compound	case	method	remark	result
amorphous In-Zn oxide (In:Zn = 1:1)	O atom (bonded to 2 In and 1 Zn; to 3 In and 1 Zn without the defect; 3.03 Å from the defect) at an O vacancy holding one H (charge -1; as H on metal; the missing O was bonded to 2 In and 1 Zn; nearest metals In at 1.6 Å, In at 1.8 Å, Zn at 2.3 Å, In at 3.2 Å and In at 3.3 Å)	r2SCAN	not checked against measurements; a learned potential made the glass; the structure isn't a minimum in HSE06; it may ionize in a larger cell; metals trap two of the electrons, and in HSE06 such forms are almost never as stable as charge +1; without the cell's charged background, about 0.2 eV higher per unit of positive charge; with the core hole its sign may differ	initial-state O 1s core-level binding energy shift relative to the O average in the defect-free film -0.31 eV; initial-state ΔBE(O 1s) vs. the same atom without the defect -0.29 eV
H2/(2×1)-O/W(110) with half a monolayer of threefold-site O	0.88 intact molecules per nm²	r2SCAN+rVV10	not checked against measurements; at best metastable, as a reacted form is lower in r2SCAN+rVV10	adsorption energy (negative if bound) -0.06 eV
Zn-Hf co-doped wurtzite AlN with 16.7% Zn and 16.7% Hf on the cation sites	zero stress, one Al32Zn8Hf8N48 special quasirandom structure (SQS)	HSE06	-	ε⊥(0) relative to c at fixed strain 9.35; static dielectric constant along c at fixed strain 12.92
amorphous In-Zn oxide (In:Zn = 1:2)	In atom (neighbours O at 2.15, 2.18, 2.21, 2.25, 2.25 and 2.25 Å; nearest metal Zn at 2.98 Å; 3.53 Å from the defect) at an O vacancy (charge +1; the missing O was bonded to 2 In and 2 Zn; nearest metals In at 1.8 Å, Zn at 2.0 Å, In at 2.6 Å, Zn at 3.0 Å and Zn at 3.0 Å)	HSE06 on r2SCAN geometries	not checked against measurements; a learned potential made the glass; this method's Ga and In couplings were 30 to 70% too small in two measured radicals; the isotropic part lacks core polarization; this form is never the stable one in HSE06	isotropic hyperfine constant A_iso of ¹¹⁵In -35.8 MHz; smallest-magnitude eigenvalue of the In-115 hyperfine matrix -34.9 MHz; intermediate-magnitude principal value of the ¹¹⁵In hyperfine tensor -36.1 MHz; ¹¹⁵In hyperfine coupling tensor principal component (largest in magnitude) -36.5 MHz